Computed values

1. amorphous Ta2O5 with a surface OH density of 4.7 nm⁻², C atom (bonded to H and 2 C; one of 3 alike) of intact adsorbed pyridine, adsorbed at an areal density of 0.79/nm²: HSE06 ΔSCF on r²SCAN+rVV10 geometries (remark: not checked against measurements; one small patch, and a learned potential made the glass; the surface is metastable, as it has a lower form) C 1s core-level shift relative to C bonded to H and 2 C in gas-phase pyridine, averaged over 3 such atoms -0.79 eV
2. CuAu-ordered AlGaAs2 (#115), substitutional iridium impurity at the gallium site (Ir_Ga), ordered phase of the alloy, optimal growth conditions for incorporation, chemical potentials of -1.11 eV (Ir) and -0.62 eV (Ga) relative to their elemental references: r²SCAN with HSE06 band edges (remark: not checked against measurements) formation energy with the Fermi level at midgap 3.10 eV
3. adsorbate-free Mo(110), band of the Si-F stretch of F bonded to Si (one mode per cell) at the reacting site before the step F* + SiF3* → SiF4 (earlier: SiF4 dissociates at its bond to F), in-plane cell area of 1.1 nm²: PBEsol (remark: not checked against measurements) surface-normal component of the infrared intensity per cell 85 km/mol
4. NiAl (Pm-3m), in compression along [100], other stresses relaxed: r2SCAN (remark: past the first instability in r2SCAN) strain energy at 10% compressive strain 67.2 meV atom⁻¹
5. 3-atom Re cluster on the Rh(111) surface, adsorbed without reacting with the surface: PBEsol (remark: the same calculation in r2SCAN+rVV10 missed its lab check) relative energy of the upright or heaped isomer with respect to the flat-lying isomer 2.20 eV
6. the reaction SiH3CH3* → SiH2CH3* + H* on Ni/Si-terminated NiSi(111) precovered with 1.9 Me-amd per nm², 1.54 nm² cell, Me-amd: N,N'-dimethylacetamidinate: harmonic transition-state theory on RPBE//rev-vdW-DF2 (remark: the layer rearranges into a higher form than its reference, and a lower one may exist; the search may have missed a lower arrangement of the layer) 300 °C reverse rate constant per site at unit coverages, log10(k/s⁻¹) 0.0
7. SiO2 on Si(111) (model 2), O atom (bonded to 2 Si at 1.60 to 1.62 Å with an angle of 159°; 3.9 Å from the defect's centre; 1.9 Å into the amorphous SiO2 from the interface) at a Si dangling bond (backed by three Si, a centre of the Pb family) (charge -1; 0.6 Å into the Si from the interface) in a stack: PBEsol ΔSCF on HSE06 geometries (remark: atoms' shifts narrowly missed their lab check; one small model of the interface) ΔBE(O 1s) vs. the interior mean of defect-free amorphous SiO2 -0.90 eV, initial-state contribution to the O 1s core-level shift relative to the mean line position inside defect-free amorphous SiO2 -0.37 eV, final-state contribution to the O 1s core-level shift relative to the mean line inside defect-free amorphous SiO2 -0.53 eV
8. diamond (C), magnesium-aluminum pair (Mg_C–Al_C), charge state +1, S = 1, approximately C_3v symmetry: r²SCAN on HSE06 geometries (remark: such values missed their lab check; not corrected for spin contamination) ZFS parameter D (spin-spin only) 2255 MHz, magnitude of the zero-field splitting parameter E (spin-spin contribution only) 0.00 MHz
9. amorphous phase of In-Ga-Zn-O with 2:3:1 cation stoichiometry, Ga atom (bonded to 5 O; 3.93 Å from the defect) at an O vacancy (charge +2; the missing O was bonded to 2 Ga and 1 Zn; nearest metals Ga at 1.7 Å, Ga at 2.3 Å, Zn at 2.5 Å, Ga at 3.4 Å and Zn at 3.7 Å): LAK on r²SCAN geometries (remark: such values missed their lab check; a learned potential made the glass; includes a lasting rearrangement of the glass) C_Q(⁷¹Ga) -7.6 MHz
10. Pt2Si (#139): r2SCAN (remark: not checked against measurements) ballistic conductance per cross-sectional area of the bulk crystal for [1-10] transport at 300 K 0.539 ×10¹⁵ S/m²
11. TaN (#187), cleavage along a (10-10) plane doped with Re at Ta sites, WC-type, Re at 2.95 atoms/nm² (1 per 4 primitive cells of the plane), neutral cell, cleavage between planes 1.70 Å apart, N outermost on one fracture face and Ta on the other: r2SCAN (remark: not checked against measurements; r2SCAN probably overstates the clean faces' magnetism; the clean faces are a reconstruction, which may need heat to form) change in relaxed work of separation per Re atom (bulk-to-surface segregation energy, negative if embrittling) -1.04 eV, relaxed (W_sep − W_sep,pure)/W_sep,pure -11.8 %, energy per unit cross-sectional area to cleave into two relaxed surfaces 3.68 J m⁻²
12. the reaction MoH2Cp2(g) + 2 SiH3CH3(g) → MoSi2(s) + 12/5 CpH(g) + 24/5 H2(g): optB88-vdW//rev-vdW-DF2 (remark: this method missed its lab check, putting depositions too far uphill) electronic contribution to the reaction energy 0.70 eV, reaction free energy at 200 °C with each gas at 1 bar -1.96 eV, reaction free energy at 300 °C with each gas at 1 bar -2.44 eV, reaction free energy at 400 °C with each gas at 1 bar -2.93 eV